Simulation summary

formula  symmetry  system  method  remark  IP [eV]
(013) BaY$_{2}$MgO$_{5}$ surface  Immm, No. 71  -  r2SCAN meta-GGA  -  5.01
(01$\bar{1}$2) delafossite LuAgO$_{2}$ surface  -  -  r2SCAN meta-GGA  -  5.30
AgTe2Tm(10-11)  No. 164  -  r2SCAN meta-GGA  4f levels left out  5.32
(11$\bar{2}$0) LiNbO3-type ZnSnO$_{3}$ surface  R3c, No. 161  -  DFT (PBEsol)  -  7.01
GaPO4  I-4  (100) surface  r2SCAN meta-GGA  -  8.87
(011) LiBaYTe$_{3}$ surface  Cmcm, No. 63  -  r2SCAN meta-GGA  -  5.07
(001) LiLa$_{3}$MnO$_{7}$ surface  P2$_{1}$/m, No. 11  -  r2SCAN meta-GGA  -  4.47
(010) LiScW$_{2}$O$_{8}$ surface  C2/c, No. 15  -  r2SCAN+rVV10  -  7.98
Sr3Ga2As4  C2/c  (10-1) surface  r2SCAN+rVV10  -  3.86
(110) Cd$_{2}$BeTe$_{3}$ surface  Cmc2$_{1}$, No. 36  -  r2SCAN meta-GGA  -  5.70
(210) LaTiTaO$_{6}$ surface  Pna2$_{1}$, No. 33  -  r2SCAN meta-GGA  -  5.86
(021) PdV$_{2}$O$_{6}$ surface  C2/c, No. 15  -  r2SCAN+U  -  6.75
(001) Pb$_{2}$OSe surface  P2$_{1}$/m, No. 11  -  r2SCAN meta-GGA  -  5.00
(01$\bar{1}$2) Ba$_{3}$Er$_{4}$O$_{9}$ surface  R32, No. 155  -  r2SCAN meta-GGA  4f levels left out  4.19
(110) K$_{2}$PtAs$_{2}$ surface  Cmcm, No. 63  -  r2SCAN meta-GGA  -  1.58
GeKS4Y(001)  No. 4  -  r2SCAN meta-GGA  -  4.43
(010) NaAlF$_{4}$ surface  Cmcm, No. 63  -  r2SCAN+rVV10  -  8.22
(102) MgHgZn$_{2}$Se$_{4}$ surface  I$\bar{4}$2m, No. 121  -  r2SCAN+rVV10  -  6.00
(0001) InGeS$_{3}$ surface  P$\bar{3}$1m, No. 162  -  r2SCAN+rVV10  -  6.50
Ca3AlAs3  Pnma  (100) surface  r2SCAN meta-GGA  -  3.53
(100) TlBiP$_{2}$Se$_{6}$ surface  P2$_{1}$/c, No. 14  -  r2SCAN+rVV10  -  5.74
(100) Bi$_{2}$MgSnO$_{6}$ surface  P2$_{1}$/c, No. 14  -  r2SCAN+rVV10  -  5.23
(001) Ba$_{3}$Sc$_{2}$O$_{6}$ surface  I4/mmm, No. 139  -  r2SCAN meta-GGA  -  4.01
(110) Tl$_{3}$TaSe$_{4}$ surface  I$\bar{4}$3m, No. 217  -  r2SCAN meta-GGA  -  5.45
CaYO(BO3)  Pnma  (210) surface  r2SCAN meta-GGA  -  5.68
(0001) SrBi$_{2}$Te$_{4}$ surface  R$\bar{3}$m, No. 166  -  DFT (PBEsol)  -  5.65
(102) LaCuOS surface  P4/nmm, No. 129  -  r2SCAN meta-GGA  -  3.61
(001) Sn$_{3}$GeO$_{8}$ surface  Immm, No. 71  -  r2SCAN meta-GGA  -  7.75
(010) Sr$_{4}$Zr$_{3}$O$_{10}$ surface  Fmm2, No. 42  -  r2SCAN meta-GGA  -  4.67
(001) CaCu$_{2}$SiSe$_{4}$ surface  I$\bar{4}$2m, No. 121  -  r2SCAN meta-GGA  -  5.32
kermesite (Sb$_{2}$OS$_{2}$)  P$\bar{1}$, No. 2  (10$\bar{1}$) face  r2SCAN+rVV10  -  5.50
(100) Na$_{4}$Ge$_{2}$Te$_{5}$ surface  P$\bar{1}$, No. 2  -  r2SCAN meta-GGA  -  4.67